DFT results

AgIn3Sb2Te2 [P-4m2] by PET-MAD-S 1.6 (machine-learned potential) → elastic constant C44 18.04 GPa, Poisson's ratio (Hill average) 0.343, longitudinal speed of sound in a polycrystal 3.293 km/s, transverse speed of sound in a polycrystal 1.608 km/s, elastic Debye temperature 165.2 K
CoNiIn12 [I4/mmm] by r²SCAN → density of states within about 0.4 eV of the Fermi level 0.527 states/eV per atom
IrAsF6 [R-3] by GGA-PBEsol → bulk modulus 30 GPa
Mg2ZnS2Te [Cmc2_1] by r²SCAN → volume 24.6 Å³ per atom
PbSiTeO6 [P-6c2] by r²SCAN → bulk modulus 127 GPa
TiCu5 [F-43m] by PET-OMAD-S (machine-learned potential) → lowest optical phonon at the zone centre (negative if imaginary) 58.68 cm⁻¹
Fe2PtPd3Ni2 [Pmmm] by PET-OMat-S (machine-learned potential) → energy of formation -0.10 eV per atom
PbAg2C2O6 [P-3] by HSE → calculated smallest direct gap 4.482 eV
Co3Ni7 [C2/m] by EAM (force field) (remark: without LO-TO splitting) → top optical phonon 319 cm⁻¹
Ta8Ni3Pt [I4_122] by r²SCAN → density of states within about 0.4 eV of the Fermi level 0.795 states/eV per atom, energy relative to the P422 order 2.447 meV/atom
K3CeSb2S8 [P2_1/c] by MACE-MPA-0 (machine-learned potential) → shear modulus (Hill average) 4.53 GPa, Young's modulus (Hill average) 11.94 GPa, Poisson's ratio (Hill average) 0.318, longitudinal speed of sound in a polycrystal 2.429 km/s, transverse speed of sound in a polycrystal 1.255 km/s, elastic Debye temperature 132.8 K
WTa3S7Te [Pm] by SevenNet-0 (machine-learned potential) (remark: doubtful: it includes the strain energy of another functional's geometry) → energy of formation -0.94 eV per atom
Ir2PtNiSi4 [Amm2] by PET-OMat-S (machine-learned potential) → energy of formation -0.53 eV per atom
C6H14N2Te10 [P-1], uniaxial [100] strain of -1.6% by HSE06+D3(BJ) → calculated smallest direct gap 1.491 eV
MgSn2ZnO4 [Imm2] by RS-DDH → calculated band gap 2.58 eV
V2N (divanadium nitride) [I4_1/amd] by PBEsol+SOC → energy of formation -1.00 eV per atom [lab value: V2N (P-31m): formation enthalpy = -264.5 kJ/mol (298 K)]
BaCuTeO6 [P-31c] by MACE-MPA-0 (machine-learned potential) → energy of formation -1.44 eV per atom
Sc8Sn4TeSe3 [R-3m] by GGA-PBEsol (remark: without LO-TO splitting) → top optical phonon 265 cm⁻¹
Ce2CuO4 [I4/mmm] by r²SCAN → volume 13.3 Å³ per atom
NbB (niobium monoboride) [Pnma] by LAK → density of states within about 0.4 eV of the Fermi level 0.211 states/eV per atom
NaCuSe [Cmme], biaxially strained by +2% in the (001) plane by TM → onset of strong absorption (10 per μm) 2.765 eV, reflectance at 589 nm 22.27 %, refractive index at 589 nm 2.788, extinction coefficient at 589 nm 0.000, refractive index at 193 nm 1.425, extinction coefficient at 193 nm 1.438
HfMnAu6 [C2/m], uniaxial [010] strain of +2.4% by GGA-PBEsol → volume 17.1 Å³ per atom
Pt3Cu4 [R3m] by r²SCAN → volume 13.4 Å³ per atom
K2CdSnI6 [R3] by GGA-PBEsol → mean electron mass 0.36 electron masses